Calculated properties

crystal, system, method, remark, quadrupole coupling C_Q of ¹¹⁵In [MHz], field-gradient asymmetry η
low-density a-InGaZnO₄ (ρ = 4.75 g/cm³), "In atom (with a share of the trapped electrons; neighbours O at 2.14, 2.14 and 2.18 Å; nearest metal In at 2.96 Å; 1.87 Å from the defect) at an O vacancy (charge 0; the missing O was bonded to 3 In; nearest metals In at 1.9 Å, In at 2.0 Å, In at 3.0 Å, Zn at 3.3 Å and In at 3.6 Å)", LAK on r2SCAN geometries, "such values missed their lab check, which had only other elements; a learned potential made the glass", 123, 0.79